Computed values

According to rev-vdW-DF2, the band of the bend of OH bonded to Si (mixed with the Si-O stretch of O bonded to Hf and Si; one mode per cell) at the reacting site after the step O-Hf(OMe)3* → O-HfH(OMe)2* + H2C=O (earlier: Hf(OMe)4 monomer binds at O-H and loses OMe as MeOH) on alpha-cristobalite SiO2 (101) surface carrying 4.9 × 10¹⁴ single silanols/cm² (cell area 1.6 nm²) (remark: such values missed their lab check in r2SCAN+rVV10; the product may have lower forms) has a harmonic wavenumber of 1006 cm-1.